Calculated properties

formula & symmetry & theory & remark & mixing energy relative to Ta and In in the Im-3m structure [meV/atom] \\
\hline
In3Ta & Fm-3m & DFT (PBE) & doubtful: the cell and its end members may not have kept one structure & 666.4 \\
In3Ta5 & Im-3m & DFT (PBE) & doubtful: it includes the strain energy of another functional's geometry & 367.8 \\